[r²SCAN] amorphous In-Ga-Zn oxide (In:Ga:Zn = 4:1:1), In atom (bonded to 5 O and 1 H; to 6 O without the defect; 2.14 Å from the defect) at an O vacancy holding one H (charge +1; as H on metal; the missing O was bonded to 3 In and 1 Ga; nearest metals In at 2.2 Å, In at 2.2 Å, In at 2.3 Å, Ga at 2.4 Å and In at 3.1 Å) (remark: not checked against measurements; a learned potential made the glass; without the cell's charged background, about 0.2 eV higher per unit of positive charge; with the core hole its sign may differ): initial-state indium 1s core-electron binding energy minus its mean value in the film without defects = 0.15 eV, initial-state In 1s core-level binding energy shift relative to the same atom in the defect-free structure = 0.32 eV
[ωB97M-V//ωB97X-D3(BJ)] gaseous Ti(NEt2)2, name: bis(diethylamido)titanium (remark: spin-contaminated): energy of the optimised anion relative to the vertically formed anion = -0.06 eV
[r2SCAN+rVV10] rock salt-type Ga₀.₇₅Sc₀.₂₅N:Y (4.17% of cations), stress-free, one quasi-random Ga34Sc12Y2N48 cell: effective coordination number (ECN) of Ga = 5.9, average first-shell bond length of Ga = 2.136 angstrom, effective coordination number (ECN) of Sc = 5.9, average first-shell bond length of Sc = 2.198 angstrom, effective coordination number (ECN) of Y = 5.9, average first-shell bond length of Y = 2.269 angstrom
[RPBE on rescaled PBEsol geometries] Cu (112) (#225), unreconstructed, vicinal to (111) (remark: not checked against measurements): surface energy = 1.26 J m-2; vs observed: Cu (Fm-3m): mean surface energy 1.75 J/m² (in ultra high vacuum or helium)
[r2SCAN+rVV10//rev-vdW-DF2] H2O adsorbed on Al/Sc-terminated Al3Sc(111) (remark: the same calculation in rev-vdW-DF2 missed its lab check): adsorbate binding energy (negative = attractive) = -0.85 eV
[scalar-relativistic MP2] pair of neutral Na and Pb atoms in vacuum, lowest electronic state found, relative to the separate atoms (remark: not checked against measurements; lacks spin-orbit coupling, which matters here): interatomic potential at 1.5 Å = 15.34 eV, interatomic potential at 1.6 Å = 10.48 eV, interatomic potential at 1.8 Å = 4.755 eV, interatomic potential at 2 Å = 1.810 eV, interatomic potential at 2.2 Å = 0.245 eV, interatomic potential at 2.4 Å = -0.572 eV
[ωB97M-V//ωB97X-D3(BJ)] gaseous Ru(MeCp)(NH2), name: amido(methylcyclopentadienyl)ruthenium: Ru 4d contribution to the orbital occupied by the extra electron at the optimized anion geometry = 48 %, Ru 5s contribution to the orbital occupied by the extra electron at the optimized anion geometry = 21 %, C 2p contribution to the orbital occupied by the extra electron at the optimized anion geometry = 21 %, excess-electron MO fraction outside the free atoms' occupied AO shells (optimized anion) = 6 %, root-mean-square orbital radius r_rms of the excess electron (relaxed anion) = 2.0 angstrom
[rev-vdW-DF2] 3-layer stack of BN in Ab Ca Ac stacking, sites lettered from the bottom, anions in capitals (remark: not checked against measurements): V_2 − V_1 (mean electrostatic potential at each layer's atoms, layers numbered from the bottom) = -106.3 mV, V_3 − V_2 (mean electrostatic potential at each layer's atoms, layers numbered from the bottom) = -29.1 mV
[transition-state theory on rev-vdW-DF2//r2SCAN+rVV10] methylated amorphous SiO2 (a model of SiOCH), with 2.8 Si-CH3 and 1.4 OH per nm², carrying the product of O-H* + Ru(C6H6)(chd) → O-Ru(C6H6)(chd·H)*, reaction Ru(C6H6)(chd·H)* + H2 → Ru(chd·H)(H2)* + C6H6 (with further changes of bonds), 1.45 nm² cell, gas at 10 Pa (remark: not checked against measurements; one patch of a glass that a learned potential made; other bonds change too; the slab may have a lower form): −kB d ln k_des/d(1/T) of the gaseous product at 250 °C = 0.34 eV, base-10 logarithm of the product desorption rate constant in s⁻¹ at 250 °C = 12.5
[B2GP-PLYP-D3(BJ)//ωB97X-D3(BJ)] gas-phase dissociative electron attachment e⁻ + Ta(NtBu)Cl → TaCl + NtBu⁻ (remark: not checked against measurements; includes a large, rough spin-orbit shift; a ground state's spin is unsure; spin-contaminated): thermochemical threshold at 0 K = 6.05 eV
[RPBE ΔSCF on r2SCAN+rVV10 geometries] bare Co(0001), O atom (in CH3O2S; bonded to S, and to 2 Co of the surface) of reacted MeSO3H (split into CH3O2S (on Co) and OH (on Co)), coverage 1.19 per nm² (remark: its lab check passed, but had no case like this; other products may be lower): binding energy of the O 1s photoemission line (zero at the Fermi level, calibrated using one measured line) = 531.03 eV
[HSE06 ΔSCF on r2SCAN+rVV10 geometries] (OH + H)/Si(100)-(2×1) (one pair per dimer, all OH on one side of the row), C atom (in C4F5; bonded to 2 F and C; 1.9 Å above the adsorbate-free surface's top heavy atom) of reacted hexafluorobutadiene (split into C4F5 (on Si) and F (on Si)), coverage 0.85 per nm² (remark: not checked against measurements; other products may be lower; less sure, as electrons probably drifted into a level that the hole pulls down): C 1s core-electron binding energy shift (ΔCEBE) relative to C bound to 2 F and C in an isolated C₄F₆ molecule = -2.29 eV
[transition-state theory on HSE06-D3(BJ)//r2SCAN+rVV10] otherwise H-terminated Ge(001)-(2×1), reaction Ge2H6(g) → GeH3* + GeH3* (dissociative adsorption) at the two atoms of one dimer (bare Ge and bare Ge), 2.56 nm² cell (remark: r2SCAN+rVV10 missed its lab check on barriers): log rate (base 10, s⁻¹ per free site) with the gas at 1 Torr as the initial state, at 300 °C = -0.6, log rate (base 10, s⁻¹ per free site) with the gas at 1 Torr as the initial state, at 400 °C = -0.3, log rate (base 10, s⁻¹ per free site) with the gas at 1 Torr as the initial state, at 500 °C = 0.0, log10 k_ads→TS (k in s⁻¹) at 300 °C = 4.5, log10 k_ads→TS (k in s⁻¹) at 400 °C = 5.7, log10 k_ads→TS (k in s⁻¹) at 500 °C = 6.6
[harmonic transition-state theory on r2SCAN+rVV10//rev-vdW-DF2] SiH₂Br₂(a) → SiH₂Br(a) + Br(a) on the Si-terminated (101̄2) face of NbSi₂ (remark: the same calculation in rev-vdW-DF2 missed its lab check on barriers; it probably has a faster way to split): log10 kf(200 °C) in s⁻¹ = 11.5, log10 kf(300 °C) in s⁻¹ = 11.7, log10 kf(400 °C) in s⁻¹ = 11.8, log10 of the backward rate constant in site⁻¹ s⁻¹ at 300 °C and unit coverages = 3.7, log10 of the reactive sticking probability at 300 °C = 0.0
[HSE06 on r2SCAN geometries] amorphous oxide of In and Zn in the atomic ratio 1:1, O atom (bonded to 3 In and 1 Zn; 3.29 Å from the defect) at interstitial H (charge -1; as H on metal; nearest metals Zn at 1.8 Å, In at 1.9 Å, Zn at 2.0 Å, Zn at 3.0 Å and In at 3.1 Å) (remark: such values missed their lab check; a learned potential made the glass; it may ionize in a larger cell; usually not the lowest form at this charge): ¹⁷O quadrupolar coupling constant C_Q = -2.38 MHz
[rev-vdW-DF2] adsorbate-free anatase TiO₂(101), ordered monolayer of the phosphonic acid C4H11O3P (R-PO(OH)2 → RPO3H* + H*, R = butyl, H* on a surface anion), 5.17 molecules per nm², 2 per cell (remark: this kind of calculation missed its lab check; such tilts were far too large; protons moved, so the layer isn't quite the equation's product): average chain tilt angle with respect to the surface normal = 15 deg
[scalar-relativistic r2SCAN] pair of neutral Sn and Au atoms in vacuum, lowest electronic state found, positive if the Au end is positive: electric dipole moment at an internuclear distance of 1.5 Å = -0.35 D, electric dipole moment at an internuclear distance of 1.6 Å = -0.12 D, electric dipole moment at an internuclear distance of 1.8 Å = 0.08 D, electric dipole moment at an internuclear distance of 2 Å = 0.04 D, electric dipole moment at an internuclear distance of 2.2 Å = -0.21 D, electric dipole moment at an internuclear distance of 2.4 Å = -0.64 D
[HSE06 on r2SCAN geometries] InAs (space group F-43m) doped with P to 1.1×10²¹ cm⁻³ (6.25% substitution of As), periodic array of neutral dopants, at the undoped r2SCAN+rVV10 lattice, no spin-orbit coupling (remark: this method missed its lab check): calculated ΔEg on doping (host-like band edges) = 0.022 eV
[r²SCAN] monoclinic (P21/c) Hf0.5Zr0.5O2 with La on 6.25% of the cation sites and compensating vacancies on 1.56% of the O sites, clamped to the polar phase's (111) plane at 0% biaxial strain, in its own lowest orientation, one quasi-random Hf15Zr15La2O63 cell (remark: not checked against measurements; the monoclinic phase is strongly distorted): relative energy with respect to the ferroelectric Pca2_1 film = 65.1 meV per formula unit
[ωB97M-V//PBE0-D3(BJ)] gas-phase reaction BMe2(NSi2H6) → BMe2 + NSi2H6, NSi2H6: disilylamido (remark: not checked against measurements): bond dissociation enthalpy at 298 K = 569.0 kJ mol⁻¹, ΔGr at 298 K and 1 bar = 506 kJ mol⁻¹, ΔGr at 500 K and 1 bar = 465 kJ mol⁻¹, ΔGr at 700 K and 1 bar = 424 kJ mol⁻¹
[scalar-relativistic r2SCAN] an isolated pair of neutral Be and Pb atoms, lowest electronic state found, the interaction energy over the bare nuclei's repulsion (remark: not checked against measurements; lacks spin-orbit coupling, which matters here): screening function χ at an internuclear separation of 1.4 Å = 0.00314, screening function χ at an internuclear separation of 1.5 Å = 0.00216, screening function χ at an internuclear separation of 1.6 Å = 0.00140, screening function χ at an internuclear separation of 1.8 Å = 0.000339, screening function χ at an internuclear separation of 2 Å = -0.000268, screening function χ at an internuclear separation of 2.2 Å = -0.000576
[GGA-PBEsol] interstitial C at the B20 CoSi(001)/N-terminated TiN(111) interface, one solute atom per 1.15 nm², matched at 6:15 surface cells, rotated by 0°, TiN strained by 1.5% and -2.4% (remark: the same calculation in r2SCAN missed its lab check; an idealized interface, with no sites tried inside the TiN; the interface was relaxed in a higher electronic state): change in Griffith work of interfacial separation per solute atom (Rice-Wang, negative if embrittling), solute on the CoSi fracture surface = 1.13 eV
[PBE0-D3(BJ)/SMD//B3LYP-D4] the aqueous cleavage of the Si-Ge bond of Si(GeH3)(OH)2-GeH3 (a cluster model of SiGe) by F⁻, 3 further explicit waters, etchant at 1 mol/L, associative path (remark: this method missed its lab check): free energy of the product complex with respect to the isolated reactants at 25 °C = -57.6 kJ mol⁻¹
[harmonic transition-state theory on r2SCAN+rVV10//rev-vdW-DF2] the reaction CH3CH2C(O)CHCCHCH* + O* → CH3CH2C(O)CHCCHC* + OH* on Ir(211) (remark: the same calculation in rev-vdW-DF2 missed its lab check on barriers): log10 of the forward rate constant in s⁻¹ at 200 °C, per site at unit coverages = -3.6, log10 of the forward rate constant in s⁻¹ at 300 °C, per site at unit coverages = -0.7, log10 of the forward rate constant in s⁻¹ at 400 °C, per site at unit coverages = 1.4, log10 of the backward rate constant in site⁻¹ s⁻¹ at 300 °C and unit coverages = -1.5